Crystal & System & Method & Remark & Result \\
\hline
interstitial hydrogen near the interfaces of SiO$_2$ with the two polar faces of GaN & 5.0 Å into the GaN from interface 1, the Ga face, (0001), of GaN against SiO2, bonded to 1 N at charge +1, bonded to 3 Ga at charge -1, Fermi level at the VBM of GaN, against H2 molecules & DFT-r2SCAN & one site in one model; not checked against measurements & formation energy (charge +1) -0.22 eV; formation energy (charge 0) 2.88 eV; formation energy (charge -1) 4.26 eV \\
interstitial molecular O$_2$ in amorphous In-Ga-Zn-O with In:Ga:Zn of 2:1:1 & for E$_F$ at the CB minimum and a reservoir of O$_2$ gas, at the edge of a void where it settles at charge 0 as triplet O$_2$, one O having zero metal coordination and its partner attached to Zn at 2.49 Å & DD-PBE0 & a learned potential made the glass; not checked against measurements, and a related check on crystals missed; without dispersion; one site in one model & formation energy (charge 0) 1.26 eV; formation energy (charge -1) 0.27 eV; formation energy (charge -2) -0.32 eV \\
CH2C(O)CC(CH)O adsorbed on Ir(211) & - & r2SCAN+rVV10//rev-vdW-DF2 & the same calculation in rev-vdW-DF2 missed its lab check & formation energy (against CH4(g), H2O(g) and H2(g)) 5.44 eV \\
O_i defect in amorphous In-Ga oxide, cation ratio In:Ga = 1:1 & E$_F$ = E$_{CBM}$, μ_O = ½E(O$_2$), peroxide site, bond lengths at q = 0: O(1)–Ga 1.90 Å, O(1)–In 2.43 Å, O(2)–In 2.12 and 2.14 Å & DFT-r2SCAN & a learned potential made the glass; not checked against measurements, and a related check on crystals missed; one site in one model & formation energy (charge 0) 0.94 eV; formation energy (charge -2) -0.30 eV \\
vacant O site near the boundary between non-crystalline HfO$_2$ and non-crystalline InGaZn$_4$O$_7$ & d = 3.1 Å from interface 2 into a-HfO$_2$, first shell 3 Hf / 1 Zn, E$_F$ = E$_V$ (a-InGaZn$_4$O$_7$), μ ref. O$_2$ molecule & DFT-HSE06 & one site in one model; not checked against measurements & formation energy (charge +1) 2.01 eV; formation energy (charge 0) 5.62 eV \\
single H2O inserted into amorphous In-Ga-Zn oxide (5:1:6 cation ratio) as an intact molecule or an OH pair & at a site beside a void where it rests at charge 0 as two hydroxyls, with O bonded to Zn at 2.09 Å, In at 2.27 Å, In at 2.30 Å, and O bonded to Zn at 1.96 Å, Zn at 2.05 Å, Zn at 2.23 Å, Fermi level at the conduction band minimum, against water vapour & DD-PBE0 & a learned potential made the glass; not checked against measurements, and a related check on crystals missed; without dispersion; one site in one model; includes a lasting rearrangement of the glass & formation energy (charge 0) -0.50 eV \\
CHC adsorbed on Mo(110) precovered with 14.3 O per nm² & 1.12 nm² cell & r2SCAN+rVV10//rev-vdW-DF2 & the same calculation in rev-vdW-DF2 missed its lab check on clean surfaces; the surface itself rearranges; the layer rearranges into a higher form than its reference, and a lower one may exist; the search may have missed a lower arrangement of the layer & formation energy (against CH4(g) and H2(g)) 5.85 eV; change in adsorption energy from the clean surface (positive if weaker) 4.68 eV \\
atomic Mo adsorbate on Si-terminated t-MoSi$_2$(112) with 7.3 preadsorbed Si/nm² & supercell area of 1.24 nm² & r2SCAN+rVV10//rev-vdW-DF2 & the same calculation in rev-vdW-DF2 missed its lab check on clean surfaces; the search may have missed a lower arrangement of the layer & formation energy (against Mo(s)) -0.24 eV; change in adsorption energy from the clean surface (positive if weaker) -0.88 eV \\
near-interface Ge vacancy in a pseudomorphic Si$_{0.75}$Ge$_{0.25}$/Si(001) heterostructure & 0.7 Å into the Si0.75Ge0.25 from interface 1, at a site bonded to 4 Si, Fermi level at the VBM of Si0.75Ge0.25, against Ge & DFT-r2SCAN & one site in one model; a nearby site is lower; a lower state of another sort isn't counted; not checked against measurements & formation energy (charge +2) 4.21 eV; formation energy (charge +1) 3.96 eV; formation energy (charge 0) 3.74 eV \\
O interstitial in 4:1:1 (In:Ga:Zn) amorphous In-Ga-Zn oxide & site-averaged, E$_F$ at the CBM, relative to ½O$_2$ & DFT-HSE06 & a learned potential made the glass; not checked against measurements, and a related check on crystals missed & formation energy (charge 0) 0.76 eV; formation energy (charge -2) -0.62 eV \\
F_i defect in amorphous In-Ga oxide, cation ratio In:Ga = 1:5 & fluoride site in the -1 state, F–cation distances 1.96 Å (Ga) and 2.22 Å (In), E$_F$ at the CB edge, ref. ½F$_2$ & DD-PBE0 & a learned potential made the glass; not checked against measurements; one site in one model & formation energy (charge -1) -3.66 eV \\
substitutional F on the O site in amorphous In-Ga-O (In:Ga = 2:1) & in place of an O atom that was bonded to Ga at 1.92 and 1.94 Å and In at 2.06 Å, Fermi level at the bottom of the conduction band, with 1/2 F$_2$ and 1/2 O$_2$ as references & DD-PBE0 & a learned potential made the glass; not checked against measurements; one site in one model; includes a lasting rearrangement of the glass & formation energy (charge +1) -1.43 eV \\
SiH2Cl adsorbed on Si-terminated TaSi2(10-12) & - & optB88-vdW//rev-vdW-DF2 & the same calculation in rev-vdW-DF2 missed its lab check & formation energy (against SiH4(g), HCl(g) and H2(g)) -1.58 eV \\
Ta((CH3)3CN)(N(CH3)2)2(NH) adsorbed on N-terminated ε-TaN(10-11) & - & RPBE//rev-vdW-DF2 & the same calculation in rev-vdW-DF2 missed its lab check & formation energy (against Ta(s), CH4(g), NH3(g) and H2(g)) 5.45 eV \\
CC(O)CHC(C)O/Rh(211) & - & rev-vdW-DF2 & this method missed its lab check & formation energy (against CH4(g), H2O(g) and H2(g)) 5.77 eV \\
CH$_2$NHC/Ru(10$\bar{1}$1) & - & rev-vdW-DF2 & this method missed its lab check & formation energy (against CH4(g), NH3(g) and H2(g)) 1.58 eV \\
Cl_i defect in amorphous In-Zn oxide, cation ratio In:Zn = 2:1 & at a site where it rests at charge -1 as a chloride ion, with Cl bonded to Zn at 2.38 Å, Zn at 2.39 Å, In at 2.67 Å, Fermi level at the conduction band minimum, against ½Cl2 & DFT-r2SCAN & a learned potential made the glass; not checked against measurements; one site in one model; includes a lasting rearrangement of the glass & formation energy (charge -1) -0.28 eV \\
N on O's site in amorphous In-Zn oxide (In:Zn = 1:5) & at an O site originally bonded to Zn at 2.02 Å, Zn at 2.04 Å, Zn at 2.05 Å, In at 2.30 Å, Fermi level at the conduction band minimum, against ½N2 and ½O2 & HISS & a learned potential made the glass; not checked against measurements, and a related check on crystals missed; a single hole may be bound too weakly; one site in one model & formation energy (charge 0) 4.79 eV \\
Hf(HN(CH3)2)(N(CH3)2)2CpN adsorbed on Hf/N-terminated HfN(100) & - & rev-vdW-DF2 & this method missed its lab check; the program warned about an electronic state & formation energy (against Hf(s), CH4(g), NH3(g) and H2(g)) 5.45 eV \\
Ni(CH$_3$N(CH$_2$)CH$_2$CH$_2$N(CH$_3$)CH$_3$)Cl$_2$ adsorbed on the Al/Ni-terminated NiAl(110) surface & - & optB88-vdW//rev-vdW-DF2 & the same calculation in rev-vdW-DF2 missed its lab check; some starts fell apart, so it may be short-lived & formation energy (against Ni(s), CH4(g), NH3(g), HCl(g) and H2(g)) 3.24 eV \\
hole-induced peroxide defect in amorphous Ga$_2$O$_3$ (self-trapped holes, net charge +2) & localized within a few Å of a VBM O site, initial d(O–Ga) = 1.84, 1.92, 2.11 Å, E$_F$ = E$_{CBM}$, vs. the pristine film & DFT-r2SCAN & a learned potential made the glass; not checked against measurements, and a related check on crystals missed; one site in one model & formation energy (charge +2) 4.23 eV \\
N vacancy near the SiO$_2$/Si$_3$N$_4$ interface & d = 5.8 Å into a-Si$_3$N$_4$ from interface 1, 3 Si nearest neighbors, E$_F$ − E$_V$(a-Si$_3$N$_4$) = 0, N$_2$-molecule chemical potential & DFT-r2SCAN & one site in one model; probably a metastable form; not checked against measurements & formation energy (charge -1) 4.87 eV \\
atomic P adsorbed on Al/Sc-terminated Al3Sc(111) & - & rev-vdW-DF2 & this method missed its lab check & formation energy (against PH3(g) and H2(g)) -1.27 eV \\
interstitial F in amorphous In-Zn oxide (In:Zn = 5:1) & at a site where it rests at charge -1 as a fluoride ion, with F bonded to Zn at 2.01 Å, In at 2.14 Å, Fermi level at the conduction band minimum, against ½F2 & HISS & a learned potential made the glass; not checked against measurements; one site in one model & formation energy (charge -1) -3.10 eV \\
Al(CH3)2ClF adsorbed on Al-terminated Al3Ti(110) & - & optB88-vdW//rev-vdW-DF2 & the same calculation in rev-vdW-DF2 missed its lab check & formation energy (against Al(s), CH4(g), HCl(g), HF(g) and H2(g)) -3.41 eV \\
substitutional N on the O site in amorphous In-Zn-O (In:Zn = 1:1) & averaged across sites, E$_F$ at the CBM, relative to half the N$_2$ and half the O$_2$ energies & DFT-r2SCAN & a learned potential made the glass; not checked against measurements, and a related check on crystals missed; a single hole may be bound too weakly & formation energy (charge 0) 4.60 eV \\
CH$_3$CH$_2$CH$_2$* on Co/Si-terminated CoSi(100) & - & rev-vdW-DF2 & this method missed its lab check & formation energy (against CH4(g) and H2(g)) 1.18 eV \\
Al(Me-amd) adsorbed on Al-terminated θ-CuAl2(001) precovered with 8.2 N per nm² & 1.46 nm² cell, Me-amd: N,N'-dimethylacetamidinate & RPBE//rev-vdW-DF2 & the same calculation in rev-vdW-DF2 missed its lab check on clean surfaces; the surface itself rearranges; the search may have missed a lower arrangement of the layer; may include a further rebuilding of the surface & formation energy (against Al(s), CH4(g), NH3(g) and H2(g)) 4.08 eV \\
SiH$_2$OH adsorbed on Ru/Si-terminated CsCl-type RuSi(110) & - & RPBE//rev-vdW-DF2 & the same calculation in rev-vdW-DF2 missed its lab check & formation energy (against H2O(g), SiH4(g) and H2(g)) -1.43 eV \\
AlH(Me-amd)/Co(0001) & Me-amd: N,N'-dimethylacetamidinate & optB88-vdW//rev-vdW-DF2 & the same calculation in rev-vdW-DF2 missed its lab check & formation energy (against Al(s), CH4(g), NH3(g) and H2(g)) 1.36 eV \\
F on O's site in amorphous In-Ga-Zn oxide (In:Ga:Zn = 1:3:2) & at an O site originally bonded to Ga at 1.85 Å, In at 2.09 Å, In at 2.09 Å, Fermi level at the conduction band minimum, against ½F2 and ½O2 & DFT-r2SCAN & a learned potential made the glass; not checked against measurements; one site in one model & formation energy (charge +1) -0.70 eV \\
interstitial chlorine in amorphous InGaZnO$_4$ quenched at 3 K/ps & site optimized at q = -1 to chloride, Cl bound to Ga, Zn and Zn neighbors at 2.56, 2.78 and 2.79 Å respectively, ε$_F$ at the CBM, Cl chemical potential from ½Cl$_2$ & DD-PBE0 & a learned potential made the glass; not checked against measurements; one site in one model & formation energy (charge -1) -1.07 eV \\